DFT results

compound & symmetry & system & functional & remark & result \\
\hline
Cl⁻ production by DEA to gas-phase SnFCl₂ with SnFCl as the neutral fragment & - & - & r2SCAN-D4//ωB97X-D3(BJ) & not checked against measurements & 0 K thermochemical threshold energy -1.66 eV \\
aqueous cleavage of the Si-Si bond of SiH-Si under the dimer of a nine-atom cage cut from Si(100) and capped with H (a cluster model of silicon) by HF & - & 3 additional explicit water molecules, 1 M etchant, direct pathway without adduct formation & r2SCAN-D4/SMD//B3LYP-D4 & this method missed its lab check & Gibbs free energy of the reactant complex relative to the separated reactants at 25 °C 27.4 kJ/mol; ΔG of the intermediate vs. separated reactants (bond broken, new group bound to the center, 25 °C) 106.6 kJ/mol; ΔG(separated reactants → TS2) at 25 °C with 2 H transfers in TS2 106.3 kJ/mol; Gibbs free energy of the product complex relative to the separated reactants at 25 °C -22.5 kJ/mol \\
tantalum metal (Ta) & Im3̄m & W diffusion via vacancies, substituting for Ta, as a complex with a vacant Ta site & RPBE on r2SCAN geometries & not checked against measurements & activation energy for migration in three dimensions 1.39 eV; E_saddle,max (solute hops) − E_min (solute–vacancy pair) 1.39 eV; solute–vacancy binding energy (positive = attractive) 0.10 eV \\
the gas-phase reaction MoO(NMe2)4 → Mo(O)H(NMe2)3 + MeN=CH2 & - & - & PBE0-D3(BJ) & not checked against measurements & one-step enthalpy of the transition state relative to the reactants at 298 K 181.7 kJ/mol; one-step activation entropy at 298 K and 1 bar -24 J/(mol K) \\
clean Cu(111) & - & reaction Ru(EtCp)2 → Ru(EtCp)* + EtCp* (Ru(EtCp)2 = bis(ethylcyclopentadienyl)ruthenium) at a full inhibitor layer of acetic acid (bound by AcOH → C2H3O2* + ½ H2; 6.7 per nm²), less one molecule per cell,, cell footprint 1.48 nm² & optB88-vdW//r2SCAN+rVV10 & not checked against measurements; a product has no bond to the surface, and might desorb; the inhibitors move aside, over an unknown barrier & final-state energy with products adsorbed, relative to reactants at infinite separation 1.46 eV \\
(110) surface of molybdenum with a 2×1 superstructure of oxygen in threefold hollows at half-monolayer coverage & - & surface Mo atom (bonded to 2 O, H and 10 Mo; 1.1 Å below the adsorbate-free surface's top heavy atom; one of 2 alike) beside reacted AsH3 (split into AsH (on Mo) and 2 × H (on Mo)), adsorption density 0.89 nm⁻² & RPBE ΔSCF on r2SCAN+rVV10 geometries & its lab check passed, but had no case like this; other products may be lower & Mo 3d5/2 BE (vs. EF, one-point calibration to experiment) 228.29 eV; Mo 3d5/2 binding energy shift relative to the substrate peak 0.40 eV \\
N-doped monoclinic ZrO₂ (P21/c) with N on 3.12% of anion sites and charge-compensating vacancies on 1.56% of O sites & - & pseudomorphic to the polar phase's (111) plane biaxially strained by +2%, adopting its own minimum-energy orientation, Zr₃₂O₆₁N₂ cell & r²SCAN & not checked against measurements & min(apc, bpc, cpc) 4.996 Å; intermediate edge length of the pseudocubic cell 5.164 Å; longest pseudocubic lattice parameter 5.348 Å \\
dissociative (e,2e) ionization of gas-phase Mo(OH)₂ to OH⁺ and neutral Mo(OH) & - & - & CCSD(T)//ωB97X-D3(BJ) & not checked against measurements & 0 K thermochemical threshold energy 17.26 eV \\
bare W(110) & - & F atom (bonded to 2 W of the surface) of adsorbed atomic F, coverage 0.88 per nm² & RPBE ΔSCF on r2SCAN+rVV10 geometries & not checked against measurements & F 1s core-level shift (CLS) from F bound to H in gas-phase HF after conversion to the vacuum scale by adding the adsorbate-free surface's work function -5.37 eV \\
clean Ru(0001) & - & butyltrihydroxysilane adsorbed, cell footprint 1.01 nm² & optB88-vdW//r2SCAN+rVV10 & not checked against measurements & non-dissociative adsorption energy (negative if bound) -1.43 eV \\
zinc(II) oxide (ZnO) & - & Zn monovacancy, spin state with total moment 1 μB for defect charge -1 and 0 μB for defect charge -2 & HSE06 + one-dimensional multiphonon theory & the carrier changes its orbital on the way; such values missed their lab check badly, and real capture can be far faster & direct MPE electron capture cross section at 300 K (initial charge -1) 4.6e-19 cm²; direct MPE electron capture cross section at 150 K (initial charge -1) 4.9e-20 cm²; direct MPE electron capture cross section at 450 K (initial charge -1) 1.4e-18 cm²; electron trapping coefficient at 300 K via direct multiphonon emission, trap charge state -1 prior to capture 1.1e-11 cm³/s; Ea of the electron capture cross section around 300 K, defect initially in charge state -1 0.08 eV \\
gas-phase dissociative ionization e⁻ + Si(OMe)3(O2CH) → Si(OMe)3 + O2CH⁺ (rearranged) + 2 e⁻ & - & - & PBE0-D3(BJ)//ωB97X-D3(BJ) & not checked against measurements & 0 K thermochemical threshold energy 12.86 eV \\
α-quartz silicon dioxide & - & Na substituting for Si, atoms exchanged with reservoirs of the pure elements & r2SCAN with HSE06 band edges + a polaron self-interaction correction & not converged with the cell's size; not checked against measurements & ΔHf (EF = E_VBM + Eg/2) 10.18 eV; lowest-formation-energy charge state at midgap -2 e \\
amorphous In-Ga-Zn oxide (In:Ga:Zn = 2:2:1) & - & 13 O atoms (those within 4 Å of the defect) at interstitial H (charge -1; as H on metal; nearest metals Ga at 1.7 Å, Zn at 1.8 Å, Zn at 2.7 Å, Ga at 3.0 Å and Ga at 3.1 Å) & r²SCAN & not checked against measurements; a learned potential made the glass; usually not the lowest form at this charge; without the cell's charged background, about 0.2 eV higher per unit of positive charge & mean initial-state O 1s core-level shift (CLS) in binding energy vs. the same atoms without the defect -0.22 eV \\
beta-Si3N4 & P63/m & Ge on N's site, on the N site with 3 Si neighbours at a mean 1.74 Å, net spin 1 μB at charge -2 and 0 μB at charge -3 & HSE & it has rearranged away from the named sites; one charge is never the lowest (negative U); such values missed their lab check & photoluminescence linewidth at 0 K for recombination of a valence-band hole with the defect in charge state -3 0.78 eV \\
reaction [SbF₂(OH)₂]⁻ + HF ⇌ [SbF₃(OH)]⁻ + H₂O in aqueous solution & - & - & ωB97M-V/SMD//B3LYP-D4 with 12 explicit outer waters plus a DLPNO-CCSD(T) correction found without them & not checked against measurements, and ωB97M-V/SMD's mean absolute error on binding constants is 1.8 log units & common logarithm of the reaction equilibrium constant at 25 °C 1.9 \\